[rev-vdW-DF2] atomic O adsorbed on Ni-terminated δ-Ni2Si(100) (axes b < a < c): shortest bond from adsorbate O to surface Si = 1.63 Å, shortest bond from adsorbate O to surface Ni = 1.86 Å
[r2SCAN] monoclinic hafnium oxide in P21/c, complex of F incorporated on the O sublattice and an interstitial H atom, charge 0, at a 3-fold site of O, C1 symmetry, atom: the defect's H, with 3 Hf, 1 F and 3 O as neighbours: single-atom (Einstein) wavenumber (stiffest axis, with all other atoms held) = 1424 cm-1, single-atom (Einstein) wavenumber (middle axis, with all other atoms held) = 1362 cm-1, single-atom (Einstein) wavenumber (softest axis, with all other atoms held) = 930 cm-1